At the r²SCAN+rVV10 level, ScTiCo₄ in F4̄3m, cubic shows a formation energy of -0.14 eV/atom.
According to HSE06, AlB2-type HfB₂ (remark: doubtful: it includes the strain energy of another functional's geometry) has a formation energy of -1.09 eV/atom. In experiments on it, the formation enthalpy is -80 kcal/mol (298 K).
At the r²SCAN+SOC level, Nb₆Pt₃CuNi₂ in C2/m, monoclinic (pressure: 20 GPa) shows a volume of 14.1 Å³/atom.
According to PET-OMat-S (machine-learned potential), Ta₃ZrW₂ in P4/mmm, tetragonal has a shear modulus (Hill average) of 48.06 GPa, a Young's modulus (Hill average) of 132.0 GPa, an elastic constant C11 of 261.0 GPa, an elastic constant C12 of 144.0 GPa, an elastic constant C13 of 129.4 GPa and an elastic constant C33 of 239.1 GPa.